Ba2BiSb2 (Immm), r2SCAN-relaxed structure, a < b < c by r2SCAN (remark: without dispersion, so weakly bound layers or chains may lie too far apart) → Sharvin conductance per unit area through the (001) plane 0.0584 ×10¹⁵ S/m², Sharvin conductance per unit area through the (100) plane 0.211 ×10¹⁵ S/m², Sharvin conductance per unit area through the (010) plane 0.438 ×10¹⁵ S/m², Sharvin conductance per unit area through the (110) plane 0.307 ×10¹⁵ S/m², Sharvin conductance per unit area through the (101) plane 0.194 ×10¹⁵ S/m², Sharvin conductance per unit area through the (011) plane 0.353 ×10¹⁵ S/m²
CaMgPd (Pnma), r2SCAN-relaxed structure, b < a < c by HSE06 → Sharvin conductance per unit area through the (001) plane 0.429 ×10¹⁵ S/m², Sharvin conductance per unit area through the (100) plane 0.461 ×10¹⁵ S/m², Sharvin conductance per unit area through the (010) plane 0.476 ×10¹⁵ S/m², Sharvin conductance per unit area through the (110) plane 0.511 ×10¹⁵ S/m², Sharvin conductance per unit area through the (101) plane 0.448 ×10¹⁵ S/m², Sharvin conductance per unit area through the (011) plane 0.485 ×10¹⁵ S/m²
Hf6PtAl2 (P-62m), geometry optimized at the r²SCAN level by PBEsol → Sharvin conductance per unit area through the (0001) plane 0.889 ×10¹⁵ S/m², Sharvin conductance per unit area through the (10-10) plane 0.281 ×10¹⁵ S/m², Sharvin conductance per unit area through the (11-20) plane 0.281 ×10¹⁵ S/m², Sharvin conductance per unit area through the (10-11) plane 0.821 ×10¹⁵ S/m²
LuRuGe (Pnma), r2SCAN-relaxed structure, b < a < c by HSE06 → Sharvin conductance per unit area through the (111) plane 0.555 ×10¹⁵ S/m²
L11 PtCu (R-3m) by TASK (remark: not checked against measurements) → Sharvin conductance per unit area through the (0001) plane 0.488 ×10¹⁵ S/m², Sharvin conductance per unit area through the (10-10) plane 1.01 ×10¹⁵ S/m², Sharvin conductance per unit area through the (11-20) plane 1.04 ×10¹⁵ S/m², Sharvin conductance per unit area through the (10-11) plane 1.01 ×10¹⁵ S/m², mean ballistic G/A, averaged over all planes 0.904 ×10¹⁵ S/m²
MnP-type molybdenum monoarsenide, r2SCAN-relaxed structure, b < a < c by LAK → Sharvin conductance per unit area through the (001) plane 0.296 ×10¹⁵ S/m², Sharvin conductance per unit area through the (100) plane 0.428 ×10¹⁵ S/m², Sharvin conductance per unit area through the (010) plane 0.393 ×10¹⁵ S/m², Sharvin conductance per unit area through the (110) plane 0.402 ×10¹⁵ S/m², Sharvin conductance per unit area through the (101) plane 0.376 ×10¹⁵ S/m², Sharvin conductance per unit area through the (011) plane 0.379 ×10¹⁵ S/m²
MnP-type zirconium monotelluride, r2SCAN-relaxed structure, b < c < a by r²SCAN with spin–orbit coupling → Sharvin conductance per unit area through the (111) plane 0.190 ×10¹⁵ S/m²
LaTiGe3 (P6_3/mmc), geometry optimized at the r²SCAN level by r²SCAN with spin–orbit coupling → Sharvin conductance per unit area through the (0001) plane 0.238 ×10¹⁵ S/m², Sharvin conductance per unit area through the (10-10) plane 0.220 ×10¹⁵ S/m², Sharvin conductance per unit area through the (11-20) plane 0.223 ×10¹⁵ S/m², Sharvin conductance per unit area through the (10-11) plane 0.220 ×10¹⁵ S/m²